Computed values

- Mn5Al2B2 in Cmce: r2SCAN meta-GGA formation energy -0.25 eV/atom
- ZnLaF5 in #15: r2SCAN meta-GGA mean electron effective mass 1.20 m_e
- SnZn2K4Ge in #38: r2SCAN meta-GGA bulk modulus 17 GPa
- MnYbF5 in #15: r2SCAN+U theoretical least direct gap 0.19 eV, theoretical band gap with spin-orbit coupling 0.15 eV